{"formula": "trigonal ordered Ga0.5Al0.5N", "sg": "#156", "case": "O_N center, site 1b at 1/3 2/3 0.87", "xc": "r²SCAN with HSE06 band edges", "remark": "further charges may be stable", "number of unpaired electrons in the +1 charge state": 0.00, "number of unpaired electrons in the 0 charge state": 1}
{"formula": "Mg2CdZnO4", "sg": "I-42m", "case": "Zn vacancy", "xc": "r²SCAN with HSE06 band edges", "remark": "further charges may be stable", "(-/2-) thermodynamic transition level above the valence band edge [eV]": 2.26, "(-/2-) thermodynamic transition level below the conduction band edge [eV]": 0.73}
{"formula": "monoclinic NaY(PO4)F", "sg": "#12", "case": "Cr_Y center, in the growth that favours it most", "xc": "r²SCAN with HSE06 band edges", "remark": "further charges may be stable", "energy of formation for net charge -3 with the electron chemical potential at the VBM [eV]": 19.85}
{"formula": "AgMgInF6", "sg": "P42nm", "case": "F vacancy, site 4c at 0.17 0.17 0.5", "xc": "DFT-HSE06", "remark": "further charges may be stable", "(+/-) thermodynamic transition level above the valence band edge [eV]": 2.44, "(+/-) thermodynamic transition level below the conduction band edge [eV]": 1.17}
{"formula": "orthorhombic Fe14GaGe (iron gallium germanide)", "sg": "#65", "case": "(110) facet, terminated by Fe3Ge over 4 Fe", "xc": "DFT-r2SCAN", "work function φ [eV]": 4.21}
{"formula": "Zn4B6O12Se", "sg": "I-43m", "case": "neutral B vacancy, B-rich", "xc": "DFT-r2SCAN", "unrelaxed defect formation energy [eV]": 12.16, "change in net magnetic moment [μB]": 1}
{"formula": "monoclinic K2Be(SeO4)2·2H2O(011)", "sg": "#14", "case": "terminated by OH over O, from the bulk band edges", "xc": "DFT-r2SCAN", "ionization potential (IP) [eV]": 7.32}
{"formula": "tetragonal SrBiSe2F(111)", "sg": "#129", "case": "terminated by half a plane of F over Se", "xc": "r²SCAN+rVV10", "surface relaxation Δz of the outer F atoms (relative to the slab center, outward positive) [angstrom]": -0.25}
{"formula": "orthorhombic Ba2AsSe3Br", "sg": "#62", "case": "V_Br center", "xc": "r²SCAN+rVV10 with HSE06 band edges", "remark": "further charges may be stable", "(+/-) thermodynamic transition level above the valence band edge [eV]": 1.89, "(+/-) thermodynamic transition level below the conduction band edge [eV]": 0.70}
{"formula": "wurtzite AlN", "sg": "#186", "case": "Mg_Al center", "xc": "DFT-HSE06", "remark": "shallow levels aren't counted", "highest stable charge state [e]": 0, "lowest stable net charge [e]": -1}
{"formula": "monoclinic Ga2O3", "case": "Cl_O–Zn_Ga", "xc": "DFT-r2SCAN", "(+/0) thermodynamic transition level above the valence band edge [eV]": -0.04}
{"formula": "SbO(AsO4)", "sg": "P212121", "case": "interstitial O", "xc": "DFT-HSE06", "(2+/0) thermodynamic transition level above the valence band edge [eV]": 1.94, "(2+/0) thermodynamic transition level below the conduction band edge [eV]": 2.03, "(0/2-) thermodynamic transition level above the valence band edge [eV]": 3.48, "(0/2-) thermodynamic transition level below the conduction band edge [eV]": 0.49}